Q: What does HSE06 give for a La dopant on a Hf site paired with a Zr dopant on a Hf site (La<sub>Hf</sub>–Zr<sub>Hf</sub>) in m-hafnium dioxide (charge +1, spin 1, about C1 symmetry, nucleus: O with 1 Zr at 2.05 Å, 1 Hf at 2.22 Å, 1 O at 2.29 Å and 1 La at 2.34 Å, with the most spin)?
A: The ¹⁷O hyperfine coupling (A<sub>xx</sub> + A<sub>yy</sub> + A<sub>zz</sub>)/3 is -32.0 MHz, the ¹⁷O dipolar hyperfine coupling T (A∥ = a<sub>iso</sub> + 2T) is -39.7 MHz, the ¹⁷O quadrupole coupling constant is -8.82 MHz, the η<sub>EFG</sub> is 0.09, the Voronoi spin population of the atom is 0.505 electrons and the spin-up minus spin-down s occupation in the atom's PAW sphere is 0.011 electrons.